Simulation summary

We ran r2SCAN+rVV10 on Ag2Ba5N (Fmmm, orthorhombic) and found that its volume per atom is 39.2 A^3/atom.
We ran r2SCAN+U on MnSrO2Br (Cmcm, orthorhombic) and found that its maximum sphere-projected spin moment is 3.22 μB.
We ran r2SCAN meta-GGA on Ag4CuMg3 (I4/mmm, tetragonal) and found that its shear modulus G is 26.7 GPa, its E is 72.0 GPa, its transverse contraction ratio is 0.35, its ρ is 6.95 g/cc, its bulk modulus (K) is 80.0 GPa and its universal anisotropy index A^U is 5.5.
When Ga4InCu3Sr2 (P-4m2, tetragonal) is calculated with r2SCAN meta-GGA, the unscreened Drude plasma energy is 5.29 eV, the minimum unscreened plasma energy over polarizations is 4.29 eV, the lowest volume plasmon energy E_p is 12.52 eV, the −ε_1/ε_2 at 633 nm is 0.68, the fraction of incident sunlight absorbed by an opaque specimen is 33 % and the visible transmittance T_vis at a film thickness of 10 nm is 34 %.